Formula; Symmetry; Method; Ratio of absorption cross-section to particle volume for a small sphere suspended in water at wavelengths of 400 to 700 nm [μm²/μm³]; Ratio of absorption cross-section to particle volume for a small sphere suspended in water at wavelengths of 700 to 1350 nm [μm²/μm³]
Ac4Rh3; C2/m; DFT (r2SCAN); 13; 5.7